Simulation summary

Compound, Space group, Case, Functional, Remark, Cleavage energy [J/m2]
monoclinic ordered Hf₀.₅Ti₀.₅S₂, #12, "free-standing 2D crystal, 2-layer stack", rVV10, -, 0.42
monoclinic Ge₂SbSe₃, #11, "free-standing 2D crystal, 2-layer stack", r²SCAN+rVV10, -, 0.41
monoclinic Pt₃SeS₅, #8, "free-standing 2D crystal, 2-layer stack", r²SCAN+D3(BJ), -, 0.46
rhombohedral MgNi₃F₈, #166, "free-standing 2D crystal, layer number N = 1", rev-vdW-DF2, -, 0.23
monoclinic ordered GaTe₀.₂₅Se₀.₂₅S₀.₅, #6, "free-standing 2D crystal, 2-layer stack", rVV10, -, 0.31
monoclinic InSb₃S₆, #11, "free-standing 2D crystal, 2-layer stack", rVV10, "doubtful: the cells may differ in a second way, such as a distortion that only some of them made, so their differences needn't come from the stated change", 0.13
MnIrCl6, C2, "sheet, 1 layer", DFT (LDA), "doubtful: the cells may differ in a second way, such as a distortion that only some of them made, so their differences needn't come from the stated change", 0.20
Hf3Pt2Se10, C2/m, "sheet, 1 layer", SevenNet-0+D3(BJ) (machine-learned potential), -, 0.50
ScSb3Se4Te2, Pm, "sheet, 2 layers", SevenNet-0+D3(BJ) (machine-learned potential), -, 0.44
monoclinic CoC₄N₂H₈O₄, #12, "free-standing 2D crystal, layer number N = 1", HSE06+D3, -, 0.49
triclinic CoSb₂O₃Br₂, #2, "free-standing 2D crystal, layer number N = 1", r²SCAN+rVV10, not the ground state, 0.26
monoclinic CdSn₅O₆, #6, "free-standing 2D crystal, 2-layer stack", rev-vdW-DF2, -, 0.48
triclinic SiAsS, #2, "free-standing 2D crystal, layer number N = 1", r²SCAN+D3(BJ), -, 0.27
monoclinic HfTaS₂Se₂, #12, "free-standing 2D crystal, 4-layer stack", r²SCAN+D3(BJ), -, 0.45
monoclinic ordered SnS₀.₄Se₁.₆, #12, "free-standing 2D crystal, layer number N = 1", r²SCAN+D3(BJ), -, 0.30
rhombohedral SnZrO₃, #148, "free-standing 2D crystal, 2-layer stack", rVV10, -, 0.33